First-principles data

[LAK] ordered TiSe0.5S0.5 [P21/c], 2/2 superlattice (remark: doubtful: the average over energy may be far from the value at the Fermi level itself, and can even change the other way): density of states N(E) averaged over approximately E_F ± 0.4 eV = 0.560 states/eV per atom
[WC] AgAl [Pmma], 3/3 superlattice: density of states N(E) averaged over approximately E_F ± 0.4 eV = 0.268 states/eV per atom